DFT results

Q: What does r2SCAN+SOC give for the point defect Va_Ti[0] (site 2 of 3) in Al2Ta2Ti3C3 (space group R3m) (cell size N_atoms = 40)?
A: The density of states N(E) averaged over approximately EF ± 0.4 eV is 0.333 states/eV per atom.